First-principles data

According to DFT-PBE, Hf3Cr2In3 (P63/mcm, no. 193) has a magnetic moment of 0.00 μB per atom.

According to DFT (LDA), CuMn2BiTe4 (Cm, no. 8) (+4.5% biaxial strain in the (010) plane) has a magnetic moment of 1.22 μB per atom.